Simulation summary

tetragonal ordered Mg0.5Zn0.5Se in I-42d, (102) surface plane, outermost layer MgZnSe2, subsurface MgZnSe2, from the bulk band edges by HSE06 → electron affinity 3.47 eV
trigonal AcH2Br in P-3m1 by r2SCAN+rVV10 → volume 20.7 Å³ per atom
CuSeO4 in P21/m by r2SCAN → volume 12.2 Å³ per atom
Ga2Al3O8 in C2/m, (001) surface, ending in Ga over 4 O by r2SCAN → work function 8.77 eV
hexagonal CaAgBi in P6_3mc, point defect Ag_{Ca} by HSE06 → transition level above valence band (0/-1) 0.00 eV, transition level below conduction band (0/-1) 0.13 eV
CrB-type SrGe, (001) surface plane, outermost layer SrGe, subsurface SrGe by r2SCAN → outer atoms move out from slab middle (Sr) 0.24 Å, outer atoms move out from slab middle (Ge) -0.02 Å
monoclinic Bi2CuSbO6 in P2_1/c, point defect Nd_{Bi}, at the defect's most favorable μ limit by r2SCAN with HSE06 band edges (remark: further charges may be stable) → formation energy with Fermi level in mid gap -0.01 eV
monoclinic FeP3O11 in C2/c, (10-1) surface plane, outermost layer O, subsurface O by r2SCAN+U → moment within spheres of topmost atoms (Fe) 3.97 μB